## In$_3$GaTe$_2$Se$_2$ [C2, #5]
DFT-PBEsol results
energy of formation: -0.34 eV/atom

## TiAl [Pmmm, #47]
DFT (LDA) results
density of states within about 0.2 eV of the Fermi level: 0.968 states/eV per atom

## In2PAs [P3m1], (11-20) surface, 4.2 Å film
MACE-MPA-0 (machine-learned potential) results
surface energy: 0.41 J/m2

## InGaPAs [Cm], (010) surface, 10.3 Å film
HSE06@PBE results
electron affinity: 3.81 eV

## ordered Hf$_{0.75}$Zr$_{0.25}$O$_2$ [I$\bar{4}$2m, #121]
WC results
computed widest gap near the Fermi level: 4.469 eV
computed gap between filled and empty levels: 4.469 eV

## InGa$_2$Se$_2$S [Cm, #8], two-dimensional crystal, layer count 2
DFT (LDA) results
remark: doubtful
electron affinity: 4.55 eV

## Ga$_2$AlP$_3$ [Imm2, #44], (100)-oriented surface, 5.8 Å slab
DFT (LDA) results
ionization energy: 5.69 eV

## Cu2SeSO8 [Amm2]
DFT (LDA) results
remark: doubtful: it includes the strain energy of another functional's geometry
energy of formation: -0.95 eV/atom